First-principles data

crystal	symmetry	functional	result
Ga2 Sc1 Y1	Amm2	r²SCAN	site-resolved magnetic moment (Y) 0.06 Bohr magnetons; site-resolved magnetic moment (Sc) 0.12 Bohr magnetons
Li6MnV3(PO4)6	P1	r2SCAN+U	site-resolved magnetic moment (Mn) 4.24 Bohr magnetons
Ge2 La5 Si1	I4/mcm	r²SCAN	site-resolved magnetic moment (Si) -0.04 Bohr magnetons
C11H15NO7S2V	P-1	r2SCAN+rVV10	site-resolved magnetic moment (V) 0.69 Bohr magnetons
Ni6 Pb1 Y12	Im-3	r²SCAN	site-resolved magnetic moment (Ni) 0.09 Bohr magnetons
EuLu2S3	P-3m1	r²SCAN	site-resolved magnetic moment (Eu) 6.79 Bohr magnetons
GdRhBr6	C2	r2SCAN+rVV10	site-resolved magnetic moment (Gd) 6.96 Bohr magnetons
Mn2 O6 Y1	P-31m	r2SCAN+U	site-resolved magnetic moment (Mn) 2.52 Bohr magnetons; site-resolved magnetic moment (O) -0.13 Bohr magnetons
Br6 Cd1 Pu1 Rb1	P-31c	r2SCAN+U	site-resolved magnetic moment (Pu) 4.81 Bohr magnetons
Rh1 S4 Y6	Cmcm	r²SCAN	site-resolved magnetic moment (Rh) 0.04 Bohr magnetons
CeAl2CmO6	Imm2	r2SCAN+U	site-resolved magnetic moment (Ce) -0.94 Bohr magnetons; local magnetic moment on Cm 6.45 Bohr magnetons
Ba2 Pd1 Sr6	Fm-3m	r²SCAN	site-resolved magnetic moment (Ba) 0.04 Bohr magnetons